{"formula": "WLiNaO4", "sg": "I-4, No. 82", "xc": "evGW0@r2SCAN", "theoretical energy gap [eV]": 7.79}
{"formula": "ordered Ba0.5Sr0.5Ga2", "sg": "P2/m, No. 10", "xc": "DFT (PBEsol)", "remark": "doubtful: it relaxed to a cell whose proportions differ from the given one's by over 8%", "E_form [eV atom⁻¹]": -0.49}
{"formula": "In2Pt", "sg": "I4/mcm", "case": "on the lattice of In2Cu", "xc": "AM05", "density of states within about 0.4 eV of the Fermi energy [states/eV per atom]": 0.368}
{"formula": "CuBC4N4", "sg": "P-43m", "xc": "LAK", "remark": "doubtful", "direction-averaged hole mass mh (harmonic mean) [m0]": 4.205}
{"formula": "ZnMg2BN3", "sg": "P6_3/mmc, No. 194", "case": "biaxial ε∥ = -0.75%, (0001) plane", "xc": "HSE06 hybrid DFT", "theoretical energy gap [eV]": 2.14}
{"formula": "Al4CoTa2", "sg": "Cm, No. 8", "xc": "DFT-LDA", "magnetic moment per atom [Bohr magnetons per atom]": 0.04}
{"formula": "ZnZr2O", "sg": "Cmcm, No. 63", "xc": "SevenNet-l3i5 (machine-learned potential)", "bulk elastic modulus [GPa]": 134}
{"formula": "MgPb3Se2Te2", "sg": "R3m", "xc": "GFN1-xTB (tight binding)", "C44 [GPa]": 45.57, "VRH Poisson's ratio": 0.332, "longitudinal sound velocity vl (polycrystalline) [km/s]": 3.639, "transverse acoustic velocity vT in polycrystalline form [km/s]": 1.826, "Debye temperature ΘD from the average sound velocity [K]": 205.3}